| Compound | Symmetry | Method | Remark | ΔH_mix relative to MgZn2O3 (R3) and CdZn2O3 (R3) [meV/atom] |
|---|---|---|---|---|
| Zn4CdMgO6 | No. 146 | TPSS | doubtful: it includes the strain energy of another functional's geometry | -2.079 |